First-principles data

We ran PBEsol+U on La2InGaO6 (space group R-3) and found that its computed electronic band gap is 3.33 eV. We ran WC on rhombohedral KNbO3 ([1-100] axis strained uniaxially by -1.5%) and found that its computed electronic band gap is 2.09 eV. When YPt2Cu (space group P4/mmm) is calculated with DFT-r2SCAN, the computed electronic band gap is 0.00 eV. When Zn3Se2Te (space group Imm2) is calculated with DFT (LDA), the computed electronic band gap is 1.01 eV.